DFT results

hexagonal AlBNP (space group P-6m2, #187) by PBE+D3(BJ) → lowest q = 0 optical phonon frequency ν_opt (minus sign if imaginary) 52.38 cm⁻¹
fluorite-type CoSi2 (space group Fm-3m), -2% biaxial strain in the (001) plane by GGA-PBEsol → lowest q = 0 optical phonon frequency ν_opt (minus sign if imaginary) 323.2 cm⁻¹
L12 Rh3Ta (space group Pm-3m, #221) by r2SCAN meta-GGA → lowest q = 0 optical phonon frequency ν_opt (minus sign if imaginary) 125.6 cm⁻¹
rhombohedral ordered Ba0.5Sr0.5HfO3 (space group R3m, #160) by GGA-PBEsol → lowest q = 0 optical phonon frequency ν_opt (minus sign if imaginary) -129.5 cm⁻¹, mean electronic dielectric constant ε∞ 4.578, n∞ (orientational average) 2.140, extraordinary minus ordinary refractive index 0.000